Computed values

Compound  Symmetry  System  Theory  Remark  Result
C2/m gallium oxide (100)/I4/m digallium pentatelluride (121) interface  -  -  r²SCAN+rVV10 with HSE06 band edges  -  VBO (Ga2O3 − Ga2Te5) -2.95 eV; CBO (Ga2O3 − Ga2Te5) -0.275 eV
monolayer magnesium chloride stacked on monolayer zirconium disulfide  -  -  r²SCAN+rVV10 with HSE06 band edges  -  CBO (MgCl2 − ZrS2) 3.28 eV
Fm-3m calcium(111) deposited on Fm-3m hafnium oxide (111)  -  -  r²SCAN+rVV10  this method failed a lab check: work of separation  work per unit area to separate the interface into two free surfaces 0.937 J m⁻²
Fm-3m platinum(110) deposited on Fd-3m lanthanum zirconate (110)  -  -  r²SCAN+rVV10  this method failed a lab check: work of separation  work per unit area to separate the interface into two free surfaces 1.29 J m⁻²
Pnma lanthanum lutetium oxide (100) deposited on P4mm barium titanate (110)  -  -  r²SCAN+rVV10  -  work per unit area to separate the interface into two free surfaces 2.72 J m⁻²; shortest nearest-neighbor distance across the interface 1.98 angstrom; dipole potential step across the interface -0.487 eV
P-62m Pd2Ge(10-10) on F-43m BP(110)  -  -  r²SCAN+rVV10 with HSE06 band edges  this method failed a lab check: a barrier's change between two metals on one substrate  n-type SBH 1.24 eV; p-type SBH 0.709 eV
P-3m1 BaMg2Bi2(10-11) on Pnma SnSe(100)  -  -  r²SCAN+rVV10 with HSE06 band edges  -  VBO (BaMg2Bi2 − SnSe) 1.15 eV; CBO (BaMg2Bi2 − SnSe) 0.741 eV
Nb5Al  C2/m  partner: Ru(0001)  r2SCAN  -  adhesion work on the Ru(0001) surface (r2SCAN meta-GGA) 4.42 J m⁻²; r2SCAN wetting ratio with Ru(0001) 0.786